Simulation summary

| Compound | Symmetry | Theory | Result |
|---|---|---|---|
| Rh$_7$Y$_4$As$_6$ | Im$\bar{3}$m, no. 229 | DFT (r2SCAN) | minimum Rh–As interatomic distance 2.57 Å; minimum Y–Rh interatomic distance 2.96 Å |
| Lu5Ru2O12 | C2/m | DFT (r2SCAN) | shear modulus μ 84.8 GPa; Young's modulus E 220 GPa; Poisson's ratio 0.30; mass per unit volume 8.98 g/cc; hydrostatic bulk modulus 183 GPa; elastic anisotropy (universal index) 0.39 |
| CuK$_2$Sb | Cmcm, no. 63 | r2SCAN+rVV10 | stiffness matrix element C$_{11}$ 43.4 GPa; stiffness matrix element C$_{12}$ 10.3 GPa; stiffness matrix element C$_{13}$ 6.7 GPa; stiffness matrix element C$_{22}$ 38.8 GPa; stiffness matrix element C$_{23}$ 22.5 GPa; stiffness matrix element C$_{33}$ 31.7 GPa |
| ZrCaSb$_2$ | R$\bar{3}$m, no. 166 | r2SCAN+rVV10 | bulk modulus K 61 GPa |
| Cs3GaTe4 | Imm2 | r2SCAN+rVV10 | Im ε$_{inter}$ at ħω = 3 eV 1.2; Im ε$_{inter}$ at ħω = 5 eV 5.6 |
| CaLa2InN | P4/mmm | r2SCAN+rVV10 | density of states at the Fermi level 0.29 per eV per atom |
| Na3LiPu2S6 | C2/m | DFT (r2SCAN) | Pu local moment 4.02 Bohr magnetons |
| MgPd₂ZnGa | P2₁/m | DFT (r2SCAN) | Im ε$_{inter}$ at ħω = 0.5 eV 50; Im ε$_{inter}$ at ħω = 0.75 eV 34; Im ε$_{inter}$ at ħω = 1 eV 31; Im ε$_{inter}$ at ħω = 1.25 eV 25; Im ε$_{inter}$ at ħω = 1.5 eV 17; Im ε$_{inter}$ at ħω = 2 eV 11 |